Q: What does r2SCAN+rVV10 give for InGaP2 (space group Cm)?
A: The mean atomic volume is 22.7 A^3/atom.

Task: estimate the GGA-PBEsol result for rhombohedral LaZnPS (space group #166).
Answer: mean atomic volume 22.3 A^3/atom